DFT results

marcasite FeS2 in Pnnm, +0.75% biaxial strain in the (001) plane; WC; energy relative to the unstrained cell 1.516 meV/atom; mean in-plane stress, positive in tension 2.718 GPa
Hg3ZnSe4 in R3m, +2% biaxial strain in the (11-20) plane; r2SCANh; energy relative to the unstrained cell 5.809 meV/atom; mean in-plane stress, positive in tension 1.646 GPa
BaMgZrSe4 in P4/nbm, +2.4% biaxial strain in the (001) plane; PBEsol; energy relative to the unstrained cell 5.580 meV/atom; mean in-plane stress, positive in tension 1.153 GPa
NaLa2TaO6 in P21/c, +2.25% shear strain between [010] and [100]; CHGNet 0.3.0 (machine-learned potential); energy relative to the unstrained cell 0.838 meV/atom; shear stress 0.828 GPa
Y2ScInN4 in Cmmm, -3% uniaxial strain along [010], other dimensions held; optB88-vdW; energy relative to the unstrained cell 12.36 meV/atom; uniaxial stress, positive in tension -10.24 GPa
CsKAg2ZrS4 in P2, -1.2% biaxial strain in the (010) plane; r2SCAN+D3(BJ)-ATM; energy relative to the unstrained cell 1.512 meV/atom; mean in-plane stress, positive in tension -0.748 GPa
sinoite (Si2N2O), (010)-plane biaxial strain: -3%; PBEsol; energy relative to the unstrained cell 21.01 meV/atom; mean in-plane stress, positive in tension -9.380 GPa
Mo3WO12 in Cm, (001)-plane biaxial strain: -2.4%; r2SCAN; energy relative to the unstrained cell 9.855 meV/atom; mean in-plane stress, positive in tension -5.065 GPa
AlB2N3 in Imm2, (010) plane strained biaxially by +2%, remaining dimensions unchanged; PET-MAD-S 1.6+D3(BJ) (machine-learned potential); energy relative to the unstrained cell 13.64 meV/atom; mean in-plane stress, positive in tension 14.38 GPa
HfSeTe in P3m1, (0001) plane strained biaxially by +3%, remaining dimensions unchanged; r2SCAN+D3(BJ); energy relative to the unstrained cell 17.81 meV/atom; mean in-plane stress, positive in tension 3.280 GPa
PdCo8 in I4/mmm, (001)-plane biaxial strain: +1%; MEAM (force field); energy relative to the unstrained cell 2.607 meV/atom; mean in-plane stress, positive in tension 3.519 GPa
BaTiF6 in R-3m, uniaxial strain ε = +2.4% along [11-20]; r2SCAN; energy relative to the unstrained cell 1.971 meV/atom; uniaxial stress, positive in tension 1.762 GPa